Simulation summary

GGA-PBEsol run on W at the Σ3 (112) symmetric tilt boundary with a [1-10] tilt axis in fcc copper, areal solute density 1.6 atoms/nm² (remark: the same calculation in r2SCAN missed its lab check) finished: energy change on moving the solute from its most stable bulk Cu site to the most stable segregation site (negative if bound) = -0.22 eV